GeSi15 (P3m1), +3.6% shear strain between [0001] and [11-20] by Tersoff (force field) -> strain energy per atom 3.748 meV atom⁻¹, tangential stress 1.649 GPa
Ta-W-Mo compound TaWMo (Fmm2), -1.5% strain applied along the [100] axis by EAM (force field) -> strain energy per atom 3.156 meV atom⁻¹, axial stress under uniaxial loading (tensile positive) -4.121 GPa
lithium iron sulfide LiFeS$_2$ (P$\bar{3}$m1), sheared by +5.4% between the [0001] and [1$\bar{1}$00] axes by MACE-MPA-0 (machine-learned potential) -> strain energy per atom 4.068 meV atom⁻¹, tangential stress 1.610 GPa
YAl2N3 (Cmc21), +1% uniaxial strain along [010] by SevenNet-0+D3(BJ) (machine-learned potential) -> strain energy per atom 0.588 meV atom⁻¹, axial stress under uniaxial loading (tensile positive) 1.534 GPa
ordered SrHf$_{0.5}$Ti$_{0.5}$O$_3$ (Amm2), (010) biaxial strain, ε = -2.4% by DFT-PBEsol (remark: doubtful) -> strain energy per atom 16.25 meV atom⁻¹
InSc$_2$BN$_4$ (Cm), ε$_{biax}$ = +1.5% in the (010) plane, all other strains zero by DFT-PBEsol -> strain energy per atom 5.324 meV atom⁻¹, direction-averaged in-plane stress σ$_{ip}$ (positive for tension) 4.385 GPa
GaAl$_2$PAs$_2$ (P3m1), ε$_{biax}$ = +2% in the (0001) plane, all other strains zero by PET-OMat-S (machine-learned potential) -> strain energy per atom 9.421 meV atom⁻¹, direction-averaged in-plane stress σ$_{ip}$ (positive for tension) 3.179 GPa
lead mercury sulfide Pb$_2$Hg$_3$S$_5$ (I$\bar{4}$m2), ε$_{biax}$ = -3% in the (001) plane, all other strains zero by DFT-PBEsol -> strain energy per atom 17.02 meV atom⁻¹, direction-averaged in-plane stress σ$_{ip}$ (positive for tension) -3.341 GPa